Computed values

## monoclinic HfZrSn2S8 [Pm], +2% isotropic strain within the (001) plane
PBE+D3(BJ) results
distance from S to its farthest first-shell neighbor: 2.634 Å
relative change in the (001) interplanar spacing: -1.317 %

## orthorhombic Mg2Zn2S3Se [Amm2], +2% isotropic strain within the (100) plane
PBE results
distance from S to its farthest first-shell neighbor: 2.514 Å
relative change in the (100) interplanar spacing: -1.417 %

## monoclinic WMoS2Se2 [Pm], -1% isotropic strain within the (001) plane
PBE+D3(BJ) results
distance from S to its farthest first-shell neighbor: 2.401 Å
relative change in the (001) interplanar spacing: 0.375 %

## La4TeS3O4 [Cm], -0.5% biaxial strain in the (100) plane
PBE results
distance from S to its farthest first-shell neighbor: 2.435 Å
relative change in the (100) interplanar spacing: 0.390 %

## orthorhombic ordered MoS1.5Se0.5 [Imm2], +3% isotropic strain within the (001) plane
PBE+D3(BJ) results
distance from S to its farthest first-shell neighbor: 2.426 Å
relative change in the (001) interplanar spacing: -0.838 %

## wurtz-stannite copper zinc silicon sulfide
PBEsol results
distance from S to its farthest first-shell neighbor: 2.351 Å

## SnPtS4 [P2/m], -2% biaxial strain in the (001) plane
PBE+D3(BJ) results
distance from S to its farthest first-shell neighbor: 2.567 Å
relative change in the (001) interplanar spacing: 0.905 %

## triclinic Pd3PtSe4S4 [P-1]
PBEsol results
distance from S to its farthest first-shell neighbor: 2.358 Å